| formula | symmetry | method | average bond length from Si to its 4 closest atoms [angstrom] | average bond length from Hf to its 4 closest atoms [angstrom] |
|---|---|---|---|---|
| SnHfSiO6 | P2 | DFT (PBEsol) | 1.628 | 1.926 |